Simulation summary

Compound & System & Theory & Remark & Result \\
\hline
C diffusion along the fcc Cu Σ3[11̄0](111) STGB & - & RPBE & the same calculation in r2SCAN missed its lab check & interstitial C migration energy along [11̄0] 0.90 eV; interstitial C migration energy along [112̄] 0.90 eV \\
C interfacial diffusion along the coincidence boundary between Ir(111) and 3C-SiC(111) terminated by Si & matched at 4:3 surface cells, rotated by 30°, SiC strained by 1.9% and 1.9% & RPBE & the same calculation in r2SCAN missed its lab check; an idealized interface & interstitial C migration energy along [1̄01] 1.22 eV; interstitial C migration energy along [12̄1] 1.22 eV \\
C diffusion along the Σ9 (114)[1-10] symmetric tilt grain boundary in fcc Rh & - & PBEsol & the same calculation in r2SCAN missed its lab check & interstitial C migration energy along [11̄0] 0.91 eV; interstitial C migration energy along [221̄] 2.20 eV \\